Computed values

O-site Cl in amorphous In-Ga mixed oxide ([In]:[Ga] = 3:1), Fermi level at the conduction band minimum, against ½Cl2 and ½O2
functional: HSE06 (relaxed in HSE06)
remark: a learned potential made the glass; not checked against measurements; some sites trap no further electrons
SD of E_form over sites (charge state +1): 0.30 eV

carbon on the oxygen site with added hydrogen near the interface of a-SiO2 on a-InGaZnO4, 6.7 Å into the amorphous InGaZnO4 from interface 2
functional: HSE
remark: one site in one model; includes a wider rearrangement of the stack; an unsure charge correction; not checked against measurements
energy gain on capture of a free H atom (positive if bound) without change of the charge state +4: 1.95 eV

reaction Mo((CH3)3CNH)((CH3)3CN)(NH)* → Mo((CH3)3CNH)((CH3)3CN)N* + H* on Mo/N-terminated β-Mo2N(001)
functional: optB88-vdW//rev-vdW-DF2
remark: this method puts whole depositions too far uphill
ΔE_rxn (species adsorbed separately): -0.09 eV

initially clean m-ZrO2(001) with 11.2 HBr/nm² adsorbed (rearranged structure), 1.07 nm² cell
functional: r2SCAN+rVV10
remark: a rebuilt layer, which a real surface needn't reach
vacuum level shift relative to the unmodified surface, referenced to the electrostatic potential deep in the slab: 0.93 eV